First-principles data

When the stannite-type CuZn2InS4 (100) surface (8.1 Å film) is calculated with r2SCAN, the electron affinity is 3.61 eV.
When Ba4Si3Ge9 [Cm] is calculated with PET-MAD-S 1.6 (machine-learned potential), the volume is 24.8 Å³/atom.
When the (001) surface of Pb4SnTe5 [I4/mmm] (16.0 Å film) is calculated with PBEsol, the ionization energy is 4.34 eV.
When the K2HSBr (010) surface [P21/m] (9.6 Å film) is calculated with HSE06, the surface energy is 0.21 J/m2.
We ran HSE06 on the PdNiF6 (11-20) surface [R-3] (7.4 Å film) and found that its largest spin moment on one atom is 1.795 μB.
When the BaMg2Bi2 (101) surface [I4/mmm] (13.2 Å film) is calculated with mBEEF, the calculated band gap is 0.77 eV.
We ran LC-ωPBE on a neutral Pb vacancy in AgPbBr3 [Pm] (35-atom cell) (remark: doubtful: the moment doesn't fit the electron count, so bands are partly filled on this k-mesh) and found that its calculated widest gap near the Fermi level is 3.868 eV, its calculated gap between filled and empty levels is 0.000 eV, its net spin moment of the cell is 1 μB and its largest spin moment on one atom is 0.321 μB.
When ordered Ta2W0.5Mo2.5 [P4/mmm] is calculated with WC, the density of states within about 0.2 eV of the Fermi level is 0.543 states/eV per atom.
We ran r2SCAN on BaPdSbO6 [P312] and found that its lattice constant a is 5.254 Å and its lattice constant c is 5.840 Å.
We ran TM on the neutral Ca self-interstitial (Ca_i) in RbCaVCl6 [P312] (27-atom cell, from the pure elements) (remark: doubtful: it includes the strain energy of another functional's geometry) and found that its defect formation energy is -4.55 eV.
We ran HISS on NaYSSe [R3m] and found that its mean electron mass is 0.50 m_e.
When ordered SrAg2In1.5Al0.5 [P-4m2] is calculated with SOGGA11, the density of states within about 0.4 eV of the Fermi level is 0.498 states/eV per atom.
When a neutral Zr-on-Te antisite defect (ZrTe) in a sheet of ZrTeS4 (36-atom cell) is calculated with HSE06, the electron affinity is 4.56 eV.
We ran PBEsol on a neutral Au vacancy (VAu) (site 3 of 3) in ordered BaMg0.5Zn1.5Au2 [P-4m2] (30-atom cell, from the pure elements) and found that its defect formation energy is 1.59 eV.
When a neutral Sc vacancy (next to 6 N) in Sc3SnCN [P-3m1] (36-atom cell, from the pure elements) is calculated with PET-MAD-S 1.6 (machine-learned potential), the defect formation energy is 3.79 eV.
When a film with its surfaces parallel to the (001) planes of IrSbAs (about 9 Å thick (on the ordered crystal's own axes)) is calculated with HSE06, the work function is 4.70 eV.